Within r²SCAN ΔSCF on r²SCAN+rVV10 geometries, a surface Ga atom (bonded to 4 N, and to Al of the adsorbate; 1.1 Å below the adsorbate-free surface's top heavy atom) beside reacted AlMe3 (split into CH3Al (on Ga and N) and 2 × CH3 (on Ga)) on bare GaN(10-10) (coverage 1.01 per nm²) (remark: its lab check passed, but had no case like this; its calibration, in a metal, may not carry over; other products may be lower) is found to have a Ga 2p3/2 core-level binding energy (CLBE, from the surface's pre-adsorption vacuum level, aligned to one measured peak) of 1121.78 eV.